Computed values

[PBE0-D3(BJ)//ωB97X-D3(BJ)] gas-phase dissociative ionization e⁻ + MoCpH(CO)3 → MoH(CO)3⁺ + Cp + 2 e⁻ (remark: not checked against measurements): thermochemical threshold Eth(0 K) = 12.17 eV
[LDA] polar orthorhombic (Pca21) HfO2 with Si on 6.25% of the cation sites, (001) film at 0% biaxial strain, one quasi-random Hf30Si2O64 cell (remark: not checked against measurements): average clamped static dielectric constant = 23.5, clamped out-of-plane dielectric constant of the film (static) = 25.5, mean high-frequency relative permittivity = 5.06, static relative permittivity εr along the long axis a at constant strain = 18.8, clamped static relative permittivity along b = 26.4, static dielectric tensor component ε33 at fixed strain, with 3 along the polar axis c = 25.5
[PBEsol] cubic OsAl [Pm-3m], vacancies created by randomly removing Os atoms, Os-site fraction 12%, overall site fraction 6.1/100: N(EF) = 0.68 states/(eV atom)
[PBEsol] orthorhombic Pd2B [Pnnm] (remark: not checked against measurements): electron-phonon coupling constant λ = 0.300, λtr along the a axis = 0.313, transport e-ph coupling strength in the b direction, λtr,b = 0.330, transport electron-phonon coupling constant λtr along c = 0.349, logarithmically averaged phonon energy ħω_log = 14.0 meV
[r2SCAN + T-matrix and Boltzmann transport] rhombohedral ZnInGaO4 [R3m], substitutional Sn impurity at the Ga site, ordered structure, +1 charge state, defect concentration 1×10²⁰ cm⁻³, electron-phonon scattering neglected (remark: this method missed its lab check on dopants that give free carriers; the real, disordered material conducts heat much less well): mean rate of pure mass-difference scattering of phonons by defects at 0.5 THz = 0.0029 ns⁻¹, mean rate of pure mass-difference scattering of phonons by defects at 1 THz = 0.047 ns⁻¹, mean rate of pure mass-difference scattering of phonons by defects at 1.5 THz = 0.27 ns⁻¹, mean rate of pure mass-difference scattering of phonons by defects at 2 THz = 0.92 ns⁻¹, mean rate of pure mass-difference scattering of phonons by defects at 3 THz = 2.1 ns⁻¹, mean rate of pure mass-difference scattering of phonons by defects at 4 THz = 20 ns⁻¹
[r2SCAN + Boltzmann transport with a constant relaxation time] TaRh2 [Pnma], r2SCAN structure, axes b < a < c (remark: this method missed its lab check on Hall coefficients for a constant mean free path): ordinary low-field Hall coefficient RH for B ∥ a at 295 K (negative for electrons) = 6.23 ×10⁻¹⁰ m³/C, ordinary Hall coefficient R0 at 295 K in a weak field parallel to b (negative for electron-like carriers) = 11.4 ×10⁻¹⁰ m³/C, ordinary Hall coefficient R0 in the low-field limit (T = 295 K, H ∥ c, negative for electrons) = 17.5 ×10⁻¹⁰ m³/C, direction-averaged ordinary low-field Hall coefficient RH at 295 K (negative for electrons) = 11.7 ×10⁻¹⁰ m³/C
[ωB97M-V//ωB97X-D3(BJ)] the gas-phase dissociative electron attachment e⁻ + AlH2(NiPr2) → AlH2⁻ + NiPr2 (remark: not checked against measurements): thermochemical threshold Eth(0 K) = 2.94 eV
[transition-state theory on rev-vdW-DF2 with r2SCAN+rVV10's prefactor] a single Al adatom on Si(111), with one Cl on each top Si atom (remark: the same calculation in r2SCAN+rVV10 missed its lab check on barriers; only a scale, as the barrier is under 3 kT): per-path rate constant for hopping in the lowest-barrier direction at 250 °C = 1.4e+11 s⁻¹, per-path rate constant for hopping in the lowest-barrier direction at 400 °C = 2.7e+11 s⁻¹
[r2SCAN+rVV10] α-cristobalite SiO2(101) with 4.9 single silanols per nm², etch step (*O)SiF3 + COF2(g) → *OCOF + SiF4(g) (COF2 breaking the last Si-O back bond; once the site has reacted with 2 HF), 1.63 nm² cell: calculated energy gap Eg of the thin slab with its surface states prior to the reaction = 6.63 eV, calculated band gap of the thin slab at the transition state, including surface states = 5.89 eV, calculated thin-slab band gap including surface states after the reaction step and removal of any gaseous product = 6.62 eV
[HSE06-D3//r2SCAN+rVV10] CO2 adsorbed on β-Si3N4(0001) with 6.0 OH and 6.0 NH per nm², coverage 0.67 per nm², intact (remark: not checked against measurements; the surface is metastable, as it has a lower form): E_ads (negative for stable adsorption) = -0.27 eV
[DD-RSH-CAM] 3R-MoS2 [R3m], Te on S's site, on the 3a site with 3 Mo neighbours at a mean 2.40 Å: only stable charge state = 0.00 e
[optB88-vdW//rev-vdW-DF2] CCCHCO on the (10-11) surface of ruthenium (remark: the same calculation in rev-vdW-DF2 missed its lab check): formation energy w.r.t. CH4(g) + H2O(g) + H2(g) = 4.29 eV